First-principles data

bare, unpassivated (001) surface of the monoclinic polymorph of HfO$_{2}$, surface Hf atom (bonded to 4 O, and to O of the adsorbate; 0.8 Å below the adsorbate-free surface's top heavy atom) beside intact adsorbed MoO2Cl2, 0.95 nm⁻² coverage; r2SCAN ΔSCF on r2SCAN+rVV10 geometries (remark: its lab check passed, but had no case like this; the surface is metastable, as it has a lower form; partly dissociated, with a bond stretched by over 18%; its calibration, in a metal, may not carry over; at best metastable, as a reacted form is lower; a bond of the surface opens; less sure for a transition metal in a compound); binding energy E$_{b}$ of the hafnium 4f7/2 level with respect to the vacuum level of the surface without adsorbates (calibrated to one measured line) 21.98 eV